Computed values

RuMnCl6, two-dimensional crystal
functional: AM05
remark: doubtful
ionization energy: 5.89 eV

IrNi3Si4 (Pm, monoclinic)
functional: SevenNet-0 (machine-learned potential)
lowest optical phonon at the zone centre (negative if imaginary): 101.2 cm⁻¹

TiZrS4 (P-6m2, hexagonal)
functional: PBE+D3(BJ)
formation energy: -1.36 eV/atom

Pb2GeSn (R3m)
functional: GGA-PBE
density: 6.864 g/cm³
mean distance to the nearest neighbour: 2.834 Å
lattice constant a: 4.637 Å
lattice constant c: 23.60 Å
mean distance from the Pb site to its 4 nearest neighbours: 2.959 Å

Cd3ICl5, two-dimensional crystal
functional: RPBE
mean electron effective mass: 0.55 m_e

NaAg4I5 (C2/m, monoclinic)
functional: GGA-PBE
formation energy: -0.49 eV/atom

Ca3GeS (Pm-3m)
functional: GGA-PBE
lattice constant a: 5.261 Å
density: 2.565 g/cm³
mean distance to the nearest neighbour: 2.848 Å

half-Heusler ScNiBi
functional: HSE
calculated band gap: 0.29 eV

Cu2FeSSe2 (P3m1, trigonal), +2% uniaxial strain along [11-20]
functional: PET-OMat-S (machine-learned potential)
volume: 18.6 Å³/atom

Hf2S3Se, sheet, +1.5% uniaxial strain in its plane, at right angles to a shortest lattice vector
functional: HSE06@PBE
calculated band gap: 1.83 eV

SnGe (C2/m, monoclinic)
functional: GGA-PBEsol
remark: doubtful
mean Fermi velocity: 9.051 10⁵ m/s

HfZr3O8 (Pmm2), -0.8% uniaxial strain along [010]
functional: GGA-PBEsol
energy relative to the unstrained cell: 0.579 meV/atom
uniaxial stress, positive in tension: -1.949 GPa

Zn5Ge3O8 (Cm, monoclinic)
functional: rVV10
calculated band gap: 0.00 eV

Cd5SeTe4 (Imm2, orthorhombic)
functional: Stillinger-Weber (force field)
bulk modulus: 44 GPa

InSc3O6 (Cm, monoclinic)
functional: GGA-PBE
volume: 12.6 Å³/atom

SnSb2O6 (R3)
functional: SevenNet-l3i5 (machine-learned potential)
formation energy: -1.23 eV/atom